Calculated properties

## Ru2IrO6 in P-3m1
PBEsol results
electronic density of states near the Fermi level (within about 0.2 eV): 0.362 states/eV per atom
isotropic shear modulus μ (Hill approximation): 88.70 GPa
isotropic Young's modulus in the Voigt–Reuss–Hill (VRH) scheme: 243.4 GPa
elastic tensor component C11: 434.9 GPa
elastic tensor component C12: 266.3 GPa
elastic tensor component C13: 252.4 GPa